DFT results

AgGaGeSeS3 in P1
functional: DFT (LDA)
remark: doubtful
direction-averaged hole mass m_h (harmonic mean): 1.591 m0

ordered Cs0.5K0.5AgO2 in C2
functional: MS2
remark: doubtful
direction-averaged hole mass m_h (harmonic mean): 3.448 m0

ordered CsCuS0.5Se0.5 in Amm2
functional: r2SCAN+D3(BJ)-ATM
remark: doubtful
direction-averaged hole mass m_h (harmonic mean): 0.574 m0

La2TeH4 in R-3m
functional: DFT (r2SCAN)
direction-averaged hole mass m_h (harmonic mean): 0.730 m0
Hill shear modulus: 41.93 GPa
Hill-averaged Young's modulus: 103.6 GPa
elastic constant C11: 136.6 GPa
elastic constant C12: 37.25 GPa

ordered BeZn1.5Cd0.5SeTe2 in C2
functional: vdW-DF2
direction-averaged hole mass m_h (harmonic mean): 0.184 m0

ordered Ga2Te0.5S1.5Se in Cm
functional: DFT (PBEsol)
direction-averaged hole mass m_h (harmonic mean): 0.474 m0
Hill shear modulus: 16.39 GPa
Hill-averaged Young's modulus: 40.83 GPa
highest zone-center phonon frequency of the computed cell: 364.4 1/cm
Poisson's ratio (Hill): 0.245
longitudinal wave speed c_L in a polycrystal: 3.424 km s⁻¹

LiHfNO in Pmmn
functional: DFT (r2SCAN)
remark: doubtful
direction-averaged hole mass m_h (harmonic mean): 0.429 m0

Al2AsPSe6Te2 in P1
functional: HLE16
remark: doubtful
direction-averaged hole mass m_h (harmonic mean): 0.836 m0

ordered BaSe1.5S0.5 in P1
functional: optB88-vdW
direction-averaged hole mass m_h (harmonic mean): 1.179 m0

Pb2MnI6 in P-31m
functional: rVV10
remark: doubtful
direction-averaged hole mass m_h (harmonic mean): 0.878 m0

MgGa2O4 in Cmcm
functional: r2SCAN+rVV10
remark: doubtful
direction-averaged hole mass m_h (harmonic mean): 1.541 m0

ordered Sn0.1Si0.4Ge0.5 in Imm2
functional: vdW-DF3-opt1
remark: doubtful: the gap is so narrow that the bands may be inverted
direction-averaged hole mass m_h (harmonic mean): 0.104 m0

ordered LiTe0.25S0.75 in P1
functional: DFT (r2SCAN)
direction-averaged hole mass m_h (harmonic mean): 0.867 m0
highest zone-center phonon frequency of the computed cell: 459.1 1/cm
energy of mixing ΔE_mix (reference states: LiS and LiTe, both in space group P-1): 29.61 meV atom⁻¹

ordered TiRhAs0.5P0.5 in P-4m2
functional: DFT (r2SCAN)
direction-averaged hole mass m_h (harmonic mean): 0.550 m0

CdZnHg2SeTe3 in Cm
functional: HISS
direction-averaged hole mass m_h (harmonic mean): 0.195 m0
energy of mixing ΔE_mix (reference states: CdHg3SeTe3 and CdZn3SeTe3, both in space group R3m): 2.245 meV atom⁻¹

Cd2SbI in I-42d
functional: DFT (r2SCAN)
direction-averaged hole mass m_h (harmonic mean): 0.665 m0
highest zone-center phonon frequency of the computed cell: 196.8 1/cm

ordered RbBa0.5Sr0.5I3 in R3
functional: r2SCAN+D4
direction-averaged hole mass m_h (harmonic mean): 1.096 m0

RbCuCl2 in P4/nmm
functional: DFT (r2SCAN)
remark: doubtful
direction-averaged hole mass m_h (harmonic mean): 2.406 m0

ordered Mg0.2Zn0.8Te0.4Se0.6 in Cm
functional: DFT (PBEsol)
remark: doubtful: two programs disagree under PBEsol
direction-averaged hole mass m_h (harmonic mean): 0.239 m0

Mg3Hf2ZrIr3In3 in Imm2
functional: HLE17
remark: doubtful
direction-averaged hole mass m_h (harmonic mean): 0.605 m0

LuIn3C6N12 in R3
functional: DFT (r2SCAN)
direction-averaged hole mass m_h (harmonic mean): 1.575 m0
highest zone-center phonon frequency of the computed cell: 2262 1/cm
energy of mixing ΔE_mix (reference states: Lu2C3N6 and In2C3N6, both in space group R-3c): 4.869 meV atom⁻¹

Sr2SnPbO6 in Cm
functional: vdW-DF
remark: doubtful
direction-averaged hole mass m_h (harmonic mean): 4.292 m0

RbCrTeS in Cm
functional: HLE16
remark: doubtful: the gap is so narrow that the bands may be inverted
direction-averaged hole mass m_h (harmonic mean): 0.796 m0

Sr2HgI4 in R-3m
functional: DFT (LDA)
direction-averaged hole mass m_h (harmonic mean): 0.743 m0

CsRbAg2Te2 in P-3m1
functional: r2SCAN+D3(BJ)
direction-averaged hole mass m_h (harmonic mean): 0.188 m0

YAlN2 in P3m1
functional: MVS
direction-averaged hole mass m_h (harmonic mean): 1.799 m0

LuHBr2 in P63/mmc
functional: r2SCAN+D3(BJ)
direction-averaged hole mass m_h (harmonic mean): 1.325 m0
Hill shear modulus: 18.79 GPa
Hill-averaged Young's modulus: 46.81 GPa
elastic constant C11: 110.2 GPa
elastic constant C12: 27.14 GPa

MgTl2SiTe4 in I-42m
functional: AM05
direction-averaged hole mass m_h (harmonic mean): 0.430 m0
Hill shear modulus: 10.93 GPa
Hill-averaged Young's modulus: 28.15 GPa
elastic constant C11: 32.03 GPa
elastic constant C12: 15.24 GPa

CaMg3C4N8 in R-3m
functional: DFT (PBEsol)
direction-averaged hole mass m_h (harmonic mean): 0.981 m0
Hill shear modulus: 26.37 GPa
Hill-averaged Young's modulus: 72.36 GPa
elastic constant C11: 134.3 GPa
elastic constant C12: 43.32 GPa
elastic constant C13: 60.67 GPa

CdSiS3 in R-3
functional: r2SCAN+D3(BJ)
direction-averaged hole mass m_h (harmonic mean): 0.656 m0

Ag3TiF7 in R3m
functional: rev-vdW-DF2
remark: doubtful
direction-averaged hole mass m_h (harmonic mean): 3.332 m0

Hf2TiS4Se2 in Cm
functional: r2SCAN+D3(BJ)
direction-averaged hole mass m_h (harmonic mean): 0.305 m0